Calculations on AlAsO4 (P-421m) with HSE06 hybrid DFT yield a theoretical bandgap energy of 3.45 eV.

Calculations on α-Na₃SbS₄ with r²SCANh yield a theoretical bandgap energy of 3.15 eV.

With HSE06 hybrid DFT, we obtain for Mg₂NF (R3̄m) a theoretical bandgap energy of 2.04 eV.

With r2SCAN meta-GGA, we obtain for Fe₃Pt₈Al (C2/m) a theoretical bandgap energy of 0.00 eV.

With r²SCAN+rVV10, we obtain for AgTiNbO₅ (Cm) a theoretical bandgap energy of 1.89 eV.

Calculations on Na₄CdOF₄ (I4/mmm) with HSE06 hybrid DFT yield a theoretical bandgap energy of 2.17 eV.

With GW (G₀W₀@r²SCAN), we obtain for K₃NaAg₄(NO₃)₄F₄ (P1) a theoretical bandgap energy of 5.17 eV.

Calculations on SrMgPF (R3̄m) with r2SCAN meta-GGA yield a theoretical bandgap energy of 1.91 eV.